Simulation summary

r2SCAN predicts that an In atom (neighbours O at 2.03, 2.10, 2.13, 2.15 and 2.22 Å; nearest metal Ga at 3.09 Å; 2.47 Å from the defect) at an O vacancy (charge +1; the missing O was bonded to 1 In and 2 Ga; nearest metals Ga at 1.8 Å, Ga at 2.0 Å, In at 2.5 Å, In at 3.2 Å and Ga at 3.7 Å) in non-crystalline InGaZnO4 formed by cooling at 3 kelvin per picosecond (remark: not checked against measurements; a learned potential made the glass; this method's Ga and In couplings were 30 to 70% too small in two measured radicals; the isotropic part lacks core polarization; this form is never the stable one in HSE06) has an isotropic hyperfine constant A_iso of ¹¹⁵In of -34.8 MHz, a weakest principal hyperfine coupling to the indium-115 nucleus of -27.8 MHz, an A_mid(¹¹⁵In) (hyperfine principal value of intermediate magnitude) of -38.0 MHz and a principal ¹¹⁵In hyperfine coupling constant of greatest magnitude of -38.5 MHz.